Computed values

At the r²SCAN on r²SCAN+rVV10 geometries level, a C atom (in C4F6; bonded to 2 F and C) of reacted hexafluorobutadiene (inserted into a surface Si-O bond) on dehydrated amorphous SiO₂ with strained, exposed Si sites and 1.4 free OH/nm² (coverage 0.69 per nm²) (remark: one small patch, and a learned potential made the glass; the surface is metastable, as it has a lower form; other products may be lower) shows a Bader charge of C (ground state) of 1.17 e, a Bader charge of C (with the core hole, counting its charge) of 0.27 e and an adsorbate's gain of Bader electrons with the core hole (which overstates the charge transfer) of 0.16.